According to PBEsol+U, ramsdellite TiO2 (Pnma) has a calculated band gap Eg of 2.9 eV. Experiment gives TiO2 (phase not stated) a band gap of 3.03 eV (0 K, direct).

According to PBEsol, Ti2MoSn (Cmcm) has a softest optical mode frequency at q = 0 (negative if unstable) of 98.24 1/cm.